First-principles data

PBE0-D3(BJ) predicts that the gas-phase reaction Ru(PF3)5 → Ru(PF3)4 + PF3 has a Ru-P bond length to the leaving ligand in the reactant of 2.235 Å, a total Wiberg-Mayer bond order to the leaving ligand of 0.69, a relaxed force constant (1/compliance constant) of the scissile bond of 218 N/m, a Bader fragment charge of the leaving ligand before dissociation of 0.07 e and a ΔE_elec for dissociation into unrelaxed fragments of 254 kJ/mol.